Calculated properties

compound	symmetry	method	remark	net spin moment [Bohr magnetons per atom]
Cr2 Pd1 Te4	No. 12	r²SCAN	not the ground state	0.9